First-principles data

1. monoclinic LaBrI2(001) (space group P21/m, no. 11), 22.5-Å-thick slab: r2SCAN meta-GGA electron affinity χ 3.98 eV
2. Ti3Co2Cu3 (space group P-62m), Pd substituting for Cu, 1 in 9: r2SCAN meta-GGA average DOS within approximately ±0.4 eV of the Fermi level 0.616 states/eV per atom